Calculated properties

crystal	symmetry	case	method	remark	result
amorphous In-Zn-O with In:Zn = 2:1	-	O atom (bonded to 3 In and 1 Zn; 3.95 Å from the defect) at an O vacancy holding one H (charge +1; as H on metal; the missing O was bonded to 3 In and 1 Zn; nearest metals Zn at 2.0 Å, In at 2.1 Å, In at 2.2 Å, In at 2.8 Å and In at 3.5 Å)	r2SCAN meta-GGA	not checked against measurements; a learned potential made the glass; without the cell's charged background, about 0.2 eV higher per unit of positive charge; with the core hole its sign may differ	initial-state O 1s binding energy relative to the average for oxygen in the defect-free film 0.04 eV; initial-state ΔBE(O 1s) vs. the same atom without the defect 0.07 eV
Si0.5Ge0.5(100)-(2×1), with one H on each dimer atom	-	C atom (in C2H2; bonded to H and C, and to Ge of the surface) of reacted C2H2 (inserted into a surface Ge-Si bond), coverage 0.82 per nm²	HSE06 ΔSCF on r2SCAN+rVV10 geometries	one random arrangement of the alloy; other products may be lower; less sure, as electrons probably drifted into a level that the hole pulls down	EB(C 1s) (adsorbate-free surface E_vac = 0, calibrated to one experimental line) 288.55 eV
the reaction CH2C(O)CHC(CH2)O* + O* → CH2C(O)CHC(CH)O* + OH* on Pt(111)	-	-	rev-vdW-DF2	not checked against measurements	reaction energy with each species adsorbed separately 0.17 eV
gas-phase dissociation GaMe2(iPr-amd)⁻ → GaMe2⁻ + iPr-amd	-	iPr-amd: N,N'-diisopropylacetamidinato	ωB97M-V//ωB97X-D3(BJ)	not checked against measurements; the ion is at best metastable; a dipole-bound anion wouldn't show in this basis	dissociation energy at 0 K 2.44 eV
non-crystalline Ga2O3	-	Ga atom (bonded to 4 O; 3.41 Å from the defect) at interstitial H (charge -1; as H on metal; nearest metals Ga at 1.6 Å, Ga at 1.9 Å, Ga at 2.9 Å, Ga at 3.0 Å and Ga at 3.4 Å)	r2SCAN meta-GGA	such values missed their lab check; a learned potential made the glass; usually not the lowest form at this charge; includes a lasting rearrangement of the glass	nuclear quadrupole coupling constant C_Q of ⁷¹Ga -27.6 MHz; quadrupole asymmetry parameter η 0.46
N6 Ta5	P63/mcm	Cd interstitial migration	PBEsol on r2SCAN geometries	not checked against measurements; may be a little too low, as the path may rely on the cell's periodic images	activation energy for migration within the (001) plane 4.57 eV; upper bound on the migration barrier for three-dimensional diffusion 8.75 eV; formation energy of the highest transition state for Cd migration, referenced to bulk Cd 8.91 eV
polar Pca2₁ phase of ZrO2 with 3.12 cat.% Si and 3.12 cat.% Ti	-	0 GPa, Zr30SiTiO64 quasirandom supercell, single configuration, single domain, 1-axis on the long axis, 3-axis on the polarization vector as defined from cubic fluorite	DFT-LDA	not checked against measurements; the polar phase is strongly distorted; functionals disagree widely	d33 piezoelectric coefficient -8.2 pm/V; effective piezoelectric coefficient d33,f of a clamped film along c -8.86 pm/V
bare Cu(111)	-	O atom (bonded to C and P; one of 3 alike) of intact adsorbed PO(OMe)3, coverage 1.14 per nm²	r2SCAN on r2SCAN+rVV10 geometries	the hole is probably overscreened in this small cell; a charge-transfer final state, so the main line may lie higher	O Bader charge (core-hole state, incl. hole charge) -0.80 e; screening electrons gained by the adsorbate with the core hole (Bader count, which overstates charge transfer) 0.47
T-phase (P42/nmc) ZrO2 (101) film with 6 layers of metal ions and vacuum on both sides	-	indexed on a 3.6 × 3.6 × 5.2 Å cell, with 2 H2O taken up on each face, doped with 1 Si for Zr per 45 Å² cell, dopants in the middle layers	LDA on r2SCAN+rVV10 geometries	not checked against measurements	Si incorporation energy with uptake of α-cristobalite SiO2 and release of monoclinic ZrO2 0.789 eV per Si
wurtzite AlN	P63mc	Tc on Al's site, net spin 5 μB at charge -1 and 4 μB at charge -2	r2SCAN + one-dimensional multiphonon theory with HSE06 coupling	such values missed their lab check badly, and real capture can be far faster	electron-capture cross section of the -1 charge state at 300 K, direct multiphonon process 6.6e-18 cm²
amorphous Ga-Zn-O with Ga:Zn = 5:1	-	Ga atom (bonded to 4 O; 3.00 Å from the defect) at an O vacancy with one H 2.4 Å away (charge -1; as H on metal; the missing O was bonded to 3 Ga; the metals nearest to the vacant site are Ga at 1.5 Å, Ga at 1.7 Å, Ga at 2.1 Å, Ga at 3.1 Å and Zn at 3.4 Å)	r2SCAN meta-GGA	not checked against measurements; a learned potential made the glass; metals trap two of the electrons; without the cell's charged background, about 0.2 eV higher per unit of positive charge; with the core hole its sign may differ	initial-state Ga 1s binding energy relative to the average for gallium in the defect-free film -0.38 eV; initial-state ΔBE(Ga 1s) vs. the same atom without the defect -0.06 eV
h-BN-like ZnS with 4.17% Cd substitution on the cation sublattice, layers constrained to be planar	-	unstressed, disorder represented by a single Zn46Cd2S48 quasirandom cell	DFT (PBEsol)	not checked against measurements	a lattice parameter 3.960 Å; unit-cell parameter c 5.698 Å
reaction 3 AlH3(N(CH3)3)(g) + IrF6(g) → Ir(s) + 3 AlHF2(g) + 3 N(CH3)3(g) + 3 H2(g)	-	-	CCSD(T) with measured sublimation enthalpies	-	enthalpy of reaction at 298 K -14.52 eV
Zn at the (114)[1-10] Σ9 STGB of bcc W	-	replacing W, 1.17 solute atoms per nm²	PBEsol with spin–orbit coupling + Landauer transport	the same calculation in r2SCAN missed its lab check on pure metals' clean boundaries; may not be converged	change in specific resistance relative to the clean grain boundary -0.050 fΩ m²; RA product 1.55 fΩ m²; mean probability of electron backscattering at the interface 55.6 %; G/A (Landauer) 0.3587 ×10¹⁵ S/m²
reaction SiH3N(CH3)2* → SiH2N(CH3)2* + H* on Si-terminated IrSi(011) (axes b < a < c) precovered with 3.8 N(CH3)2 per nm²	-	cell cross-section 1.57 nm^2	RPBE//rev-vdW-DF2	the layer rearranges into a higher form than its reference, and a lower one may exist; the clean surface's value is doubtful	coverage-induced shift of the transition-state energy from its clean-surface value, both relative to the gas phase 2.22 eV
amorphous In-Ga oxide (In:Ga = 1:5)	-	Ga atom (bonded to 4 O; 3.67 Å from the defect) at an O vacancy (charge 0; the missing O was bonded to 1 In and 2 Ga; nearest metals In at 1.8 Å, Ga at 1.8 Å, Ga at 3.0 Å, Ga at 3.1 Å and Ga at 3.5 Å)	HSE06 on r2SCAN geometries	such values missed their lab check; a learned potential made the glass; the sign means little, as η is near 1	nuclear quadrupole coupling constant C_Q of ⁷¹Ga 19.9 MHz
amorphous InGaZnO4 bearing 6.9 OH groups per square nanometer	-	O atom (in C2H6AlO; bonded to H and Al; accepting an H bond from O) of the adsorbed product of the step O-AlEt2* + H2O → O-AlEt(OH)* + C2H6 (earlier: AlEt3 monomer binds at O-H and loses Et as C2H6), surface concentration Γ = 0.86 nm⁻²	PBEsol ΔSCF on r2SCAN+rVV10 geometries	its lab check passed, but had no case like this; one small patch, and a learned potential made the glass; the surface is metastable, as it has a lower form; the product may have lower forms	EB(O 1s) (adsorbate-free surface E_vac = 0, calibrated to one experimental line) 535.64 eV; O 1s BE shift from the substrate signal 1.00 eV
(0001) surface of β-Si3N4 covered by 6.0 NH2 and 6.0 NH per nm²	-	reaction N-H* + Mn(iPr-amd)2 → N-Mn(iPr-amd)* + HiPr-amd (first ligand exchange; iPr-amd = N,N'-diisopropylacetamidinato), periodic surface cell, 1.50 nm²	transition-state theory on rev-vdW-DF2//r2SCAN+rVV10	r2SCAN+rVV10 missed its lab check on barriers; a higher saddle may lie on the way; the products lie above the transition state	log10 of the rate coefficient in s⁻¹ for crossing the barrier out of the adsorbed state at 100 °C 7.9; log10 of the rate coefficient in s⁻¹ for crossing the barrier out of the adsorbed state at 200 °C 8.9; log10 of the rate coefficient in s⁻¹ for crossing the barrier out of the adsorbed state at 300 °C 9.6; log10 of the rate coefficient in s⁻¹ for crossing the barrier out of the adsorbed state at 400 °C 10.1
α-Bi2Te3	-	substitutional Sn on the Te site, Wyckoff 6c, local environment 3 × Bi and 2 × Te, avg. neighbor distance 3.36 Å	HSE06 hybrid DFT	-	dNN(Sn–Te) at q = +4 2.84 Å; off-center displacement of Sn (charge state +4) 1.92 Å; dNN(Sn–Te) at q = 0 2.98 Å; off-center displacement of Sn (charge state 0) 0.54 Å; dNN(Sn–Bi) at q = -1 3.07 Å; off-center displacement of Sn (charge state -1) 0.45 Å
diamond (C)	-	Be–vacancy pair, net charge -3, electron spin 1/2, roughly Cs local symmetry	HSE06 hybrid DFT	-	total net spin on beryllium atoms -0.01 electrons; total net spin on carbon atoms 1.00 electrons
amorphous indium gallium zinc oxide with an atomic ratio of In:Ga:Zn = 10:1:1	-	O atom (bonded to 3 In; 3.10 Å from the defect) at interstitial H (charge +1; as a hydroxyl; nearest metals In at 2.8 Å, Zn at 2.8 Å, In at 2.9 Å, Ga at 3.4 Å and In at 3.7 Å)	r2SCAN meta-GGA	not checked against measurements; a learned potential made the glass; includes a lasting rearrangement of the glass; without the cell's charged background, about 0.2 eV higher per unit of positive charge; with the core hole its sign may differ	initial-state O 1s binding energy relative to the average for oxygen in the defect-free film -0.33 eV; initial-state ΔBE(O 1s) vs. the same atom without the defect 0.09 eV
orthorhombic GeSe	-	Pd at an interstitial site	r2SCAN+rVV10 with HSE06 band edges	a lower state may be missing; less sure for a partly filled d or f shell; a charge may not be stable	(+2/+1) double donor level above the valence band 0.20 eV; (+2/+1) double donor level below the conduction band 1.16 eV; (+1/0) donor level above the valence band 0.34 eV; (+1/0) donor level below the conduction band 1.02 eV
amorphous In-Ga-Zn oxide (In:Ga:Zn = 2:1:3)	-	O atom (bonded to 2 In and 1 Zn; 3.38 Å from the defect) at an O vacancy (charge 0; the missing O was bonded to 2 In and 1 Zn; nearest metals In at 1.7 Å, In at 2.2 Å, Zn at 2.4 Å, In at 3.0 Å and In at 3.1 Å)	r2SCAN meta-GGA	not checked against measurements; a learned potential made the glass; with the core hole its sign may differ	initial-state O 1s binding energy relative to the average for oxygen in the defect-free film -0.36 eV; initial-state ΔBE(O 1s) vs. the same atom without the defect 0.02 eV
cubic In2O3	-	substitutional Zn on the In site complexed with substitutional F on the O site, charge +1, spin 1/2, on the In site with 6 O at a mean 2.19 Å, about C1 symmetry, nucleus: F with 3 In at 2.18 to 2.35 Å, part of the defect, 3.65 Å from the atom with the most spin	PBEsol on HSE06 geometries	-	integrated spin magnetization in the atom's Voronoi volume -0.001 electrons
aqueous F⁻ attack on the Si-H bond of Si(SiH3)F2-H, a cluster model of silicon, in the presence of NH4⁺	-	with 3 extra waters treated explicitly, 1 mol L⁻¹ preassembled etchant, via an associative path other than the lowest path identified	LC-ωPBE-D3(BJ)/SMD//B3LYP-D4	this method missed its lab check; rough, as a constrained structure stands in for a saddle	Δ‡G at 25 °C (greatest increase from the reactants or any preceding local minimum) 96.4 kJ/mol
I(ads) on Rh(111) predosed with Cl to 6.0 atoms per nm²	-	cell cross-section 1.01 nm^2	rev-vdW-DF2	-	shortest I–Rh bond length between adsorbate and surface 2.67 Å
wurtzite ZnS with Cd on 16.7% of the cation sites	-	stress-free, one quasi-random Zn40Cd8S48 cell	DFT-LDA	not checked against measurements	a lattice parameter 3.793 Å; unit-cell parameter c 6.223 Å
alpha-Al2O3	R-3c	substitutional C on the Al site, q = -1, defect density 1×10²⁰ cm⁻³, without phonon-carrier scattering, orientational average	r2SCAN + T-matrix and Boltzmann transport	this method missed its lab check on dopants that give free carriers; the defect's scattering is probably a little low	lattice thermal conductivity κL at 300 K including only the force-constant perturbation of the defect 29.2 W/m·K
cyclo[C(CH3)CH2CH2CH2CH](ads) → cyclo[C(CH3)CH2CH2CHCH](ads) + H(ads) on Al-terminated ZrAl3(110) (D0_23 structure)	-	-	optB88-vdW//rev-vdW-DF2	the same calculation in rev-vdW-DF2 missed its lab check	activation barrier relative to the adsorbed reactant 1.13 eV; transition-state energy referenced to the vapor-phase reactant 0.14 eV
clean Mo(110)	-	band of the in-plane vibration of H bonded to three Mo (mixed with the up-and-down vibration of H bonded to three Mo; the lower in wavenumber of 2 such; one mode per cell) at the reacting site after the step AlHMe2 → AlMe2* + H*, supercell cross-section 1.1 nm²	rev-vdW-DF2	not checked against measurements; the product may have lower forms	IR intensity per cell with the field normal to the surface 0.1 km/mol
Al substituting for Si at the coincidence interface of tetragonal MoSi2(110) with Ti-terminated TiN(111)	-	one solute atom per 0.71 nm², matched at 4:9 surface cells, rotated by 0.1°, TiN strained by 0.9% and 0.6%	r2SCAN meta-GGA	not checked against measurements; an idealized interface, with no sites tried inside the TiN; the conductor would break within itself first	free-surface segregation energy from a substitutional site in bulk MoSi2 (negative if bound), solute on the MoSi2 fracture surface -0.27 eV
otherwise H-covered Ge(110)	-	reaction B(CH3)3(g) → B(CH3)2* + CH3* (dissociative adsorption) at two bonded surface atoms (bare Ge and bare Ge), 1.36 nm² cell	transition-state theory on HSE06-D3(BJ)//r2SCAN+rVV10 with a ωB97M-V cluster correction	r2SCAN+rVV10 missed its lab check on barriers	log10 of the rate coefficient in s⁻¹ for crossing the barrier out of the adsorbed state at 300 °C 4.8; log10 of the rate coefficient in s⁻¹ for crossing the barrier out of the adsorbed state at 400 °C 5.9; log10 of the rate coefficient in s⁻¹ for crossing the barrier out of the adsorbed state at 500 °C 6.7